DFT results

At the HSE06@PBE level, a sheet of Bi2 Ge1 Te4 shows a calculated bandgap energy of 1.38 eV.